bare, siloxane-bridged (0001) surface of α-quartz SiO2, reaction H2O → OH* + H* (dissociative adsorption), lateral cell size 1.44 nm² by HSE06-D3(BJ)//r2SCAN+rVV10 (remark: one edge is a state of the slab's back; the saddle covers only part of the step) → calculated thin-slab Eg at the TS including surface states 7.12 eV